Calculated properties

| Formula | Symmetry | Theory | Rigidity modulus [GPa] | E [GPa] |
|---|---|---|---|---|
| Ca2BiCrO6 | Cmc21 | r2SCAN+U | 33 | 86 |
| TlBi<sub>3</sub>O<sub>4</sub>Cl<sub>2</sub> | P4/mmm | r2SCAN+rVV10 | 27 | 71 |
| CaRhBi<sub>2</sub> | P4/nmm | r2SCAN+rVV10 | 27 | 68 |
| GdZrCu<sub>4</sub>Si<sub>4</sub> | P4/mmm | r2SCAN meta-GGA | 80 | 202 |
| K<sub>2</sub>Ba<sub>2</sub>Te<sub>2</sub>O<sub>9</sub> | P6<sub>3</sub>/mmc | r2SCAN meta-GGA | 35 | 90 |
| CuTi<sub>6</sub>N<sub>4</sub> | Cmcm | r2SCAN meta-GGA | 135 | 338 |
| hexagonal Li<sub>2</sub>O<sub>2</sub> | - | r2SCAN+rVV10 | 60 | 146 |
| K2Pb3I8 | C2/m | r2SCAN+rVV10 | 3 | 9 |
| LiCN5H2 | P21/c | r2SCAN+rVV10 | 14 | 37 |
| spinel-type HgAl<sub>2</sub>Se<sub>4</sub> | - | r2SCAN meta-GGA | 27 | 73 |
| Zr<sub>8</sub>SnSi<sub>7</sub> | P-1 | r2SCAN meta-GGA | 88 | 219 |
| La<sub>5</sub>AsS<sub>4</sub> | I4/mmm | DFT (PBEsol) | 44 | 112 |
| MgB<sub>4</sub> | Pnma | r2SCAN meta-GGA | 120 | 289 |
| SnNbS<sub>2</sub> | P6<sub>3</sub>/mmc | r2SCAN+rVV10 | 32 | 84 |
| Y<sub>3</sub>CdN | Imma | r2SCAN meta-GGA | 55 | 137 |
| Y5Pt2O12 | C2/m | r2SCAN meta-GGA | 70 | 184 |
| CrOCl | Pmmn | r2SCAN+rVV10 | 36 | 87 |
| Y2OsC2 | Pnma | r2SCAN+rVV10 | 82 | 206 |
| SrMo2O4 | I41/amd | r2SCAN+U | 18 | 51 |
| La2Pt3Sn5 | Cmc21 | r2SCAN meta-GGA | 44 | 116 |
| Ta3V7Si6 | Cm | r2SCAN meta-GGA | 118 | 298 |
| BaNi<sub>4</sub>O<sub>8</sub> | P-1 | r2SCAN+U | 42 | 110 |
| Pt7TbGe2 | No. 139 | r2SCAN meta-GGA | 61 | 166 |
| Fe5Ga2Si | I4/mmm | r2SCAN meta-GGA | 73 | 190 |
| CdZn<sub>3</sub>Se<sub>4</sub> | Pmn2<sub>1</sub> | r2SCAN+rVV10 | 24 | 64 |
| 1T-CrTe<sub>2</sub> | P-3m1 | r2SCAN+D3 | 17 | 44 |
| margarosanite (Ca<sub>2</sub>PbSi<sub>3</sub>O<sub>9</sub>) | - | r2SCAN+rVV10 | 42 | 108 |
| ScTa2S4 | Imm2 | r2SCAN meta-GGA | 63 | 158 |
| LaNiCuSi<sub>2</sub> | I-4m2 | r2SCAN meta-GGA | 73 | 183 |
| FeBe<sub>16</sub>Sn<sub>7</sub>Ge<sub>8</sub>As<sub>32</sub> | P-4 | r2SCAN meta-GGA | 45 | 113 |
| LaTh<sub>4</sub>N<sub>5</sub> | I4/m | r2SCAN+rVV10 | 88 | 226 |
| CdInPS | R3m | r2SCAN meta-GGA | 26 | 68 |